DFT results

RPBE on r2SCAN geometries gives Y_Ru in a-Ru50Zr50 (mean value over the sites sampled) (remark: not checked against measurements; a learned potential made the glass; only 1 site gave a value; sites were chosen for an easy hop of the host's atom) an energy barrier for hopping into an adjacent Ru vacancy of 0.19 eV. r2SCAN on HSE06 geometries gives the V_O-Zr_La complex in hexagonal La2O3 (P-3m1, No. 164) (charge -2, spin 3/2, on the O site with 4 La at a mean 2.39 Å, about C3v symmetry, nucleus: La with 6 O at 2.39 to 2.99 Å, with the most spin, mean of 3 alike) a ∫(ρ↑ − ρ↓) dV over the atom's Voronoi cell of 0.452 electrons. optB86b-vdW on r2SCAN geometries gives solute K atoms in cubic Nb (Im-3m, No. 229) (remark: the same calculation in r2SCAN missed its lab check on differences between solutes) an equilibrium vacancy-mechanism diffusion activation energy Q, measured from its lowest-energy site of 2.70 eV. r2SCAN+rVV10 predicts that the band of the Al-O stretch of O bonded to Al, Ga and In (mixed with the In-O stretch of O bonded to Al, Ga and In; the lower in wavenumber of 2 such; one mode per cell) at the reacting site after the step O-H* + O-AlMe2* → (O)2AlMe* + CH4 (earlier: AlMe3 monomer binds at O-H and loses Me as CH4) on amorphous InGaZnO4 with 6.9 OH/nm² (cell covering 1.2 square nanometres) (remark: one small patch, and a learned potential made the glass; noisy force constants; the product may have lower forms) has a longitudinal interatomic force constant (Cartesian IFC) of the bond of 9.7 eV/Å² and a relative weight of the specified vibration in the band of 45 %. r2SCAN on HSE06 geometries predicts that the Cu_i-S_O complex in monoclinic HfO2 (P2_1/c, No. 14) (charge 0, spin 1/2, on the O site with 3 Hf at a mean 2.08 Å, about C1 symmetry, nucleus: Hf with 7 O at 2.08 to 2.28 Å and 1 Cu at 2.65 Å, 2.65 Å from the atom with the most spin) (remark: hardly checked against measurements for such a metal; this charge is never the stable one; the orbital term is left out, and may be large; the isotropic part lacks core polarization) has an isotropic hyperfine coupling constant of ¹⁷⁷Hf of 30.9 MHz and a ¹⁷⁷Hf anisotropic hyperfine parameter b (A∥ = a + 2b) of 8.03 MHz. HSE06 predicts that the V_N-Si_B complex in zinc-blende BN (charge +1, spin 1/2, about Cs symmetry, nucleus: N with 3 B at 1.55 to 1.58 Å and 1 Si at 1.81 Å, 2.97 Å from the atom with the most spin, mean of 2 alike) has a ¹⁴N principal hyperfine coupling constant (smallest in magnitude) of 8.39 MHz, a ¹⁴N HFC principal value A_ii (second largest in magnitude) of 8.57 MHz, a largest-magnitude principal value of the ¹⁴N hyperfine tensor of 12.7 MHz and a core-polarization contribution to the ¹⁴N isotropic hyperfine coupling constant of -1.08 MHz. LC-ωPBE-D3(BJ)/SMD//B3LYP-D4 gives the aqueous cleavage of the Ta-O bond of TaO(OH)2-OTaO(OH)2 (a cluster model of Ta2O5) by HF2⁻ (no further explicit waters, etchant at 1 mol/L, a path on which the metal first binds the new group) (remark: this method missed its lab check; the change with temperature is unreliable; rough, as its top isn't a saddle; the metal has fewer neighbors than in many solids, so may react far more easily than its film; the metal may hold too few waters; with so few waters the barrier may be far off; ωB97M-V's barriers on metals are below measured ones; forms with a further bridge, which can be much lower, were left out) a log10 of the pseudo-first-order Eyring rate constant per bond in s⁻¹ at 80 °C and 1 mol/L etchant of 5.5. optB88-vdW//rev-vdW-DF2 predicts that the reaction Al(acac)* → Al* + acac* on Al/Cu-terminated η2-CuAl(001) (axes b < c < a) (acac: acetylacetonate) (remark: this method puts whole depositions too far uphill) has an energy of reaction with all species adsorbed separately of 0.51 eV. r²SCAN gives an In atom (bonded to 5 O; to 6 O without the defect; 2.62 Å from the defect) at an O vacancy holding one H (charge +1; as H on metal; the missing O was bonded to 1 In and 2 Ga; nearest metals Ga at 1.8 Å, Ga at 2.0 Å, In at 2.6 Å, In at 3.3 Å and In at 3.3 Å) in amorphous In-Ga oxide (In:Ga = 2:1) (remark: such values missed their lab check, which had only other elements; a learned potential made the glass) a ¹¹⁵In NQCC (C_Q) of 164 MHz and an EFG asymmetry parameter η of 0.31. RPBE-D3//r2SCAN+rVV10 gives HCOOH adsorbed on bare GaAs(110) (coverage 0.74 per nm², intact) (remark: the same calculation in r2SCAN+rVV10 missed its lab check) an E_slab+ads − E_slab − E_ads,free of -0.56 eV. r²SCAN gives polar Pca2₁ Hf0.75Zr0.25O2 containing Ca on 6.25% of cation sites together with compensating O-site vacancies on 3.12% of O sites (zero external stress, single Hf23Zr7Ca2O62 SQS cell, concerted ferroelectric switching by O migration across the cation layers via Pbcm) (remark: the same calculation in r2SCAN+rVV10 missed its lab check; real films switch at far lower fields) an E_c,int from the path's maximum slope, forward direction of 19.4 MV/cm and an intrinsic coercive field for backward switching, from the steepest slope of the energy path of 19.3 MV/cm. r2SCAN+rVV10 predicts that a shorted capacitor of tetragonal (P4mm) PbZr0.5Ti0.5O3 (001) between TiC(001) electrodes (16 cation planes thick, ending in (Zr,Ti)O2 below and PbO above, ordered alloy, rock-salt TiC strained to fit the film, abrupt single-domain model, polarized toward the top interface) (remark: not checked against measurements; the electrode is strained by up to 7.7%; carriers spilled into the film in r2SCAN+rVV10, so barriers and fields reflect a pinned band edge, not the interface) has a mid-film out-of-plane polarization as a fraction of the bulk value of 90 %.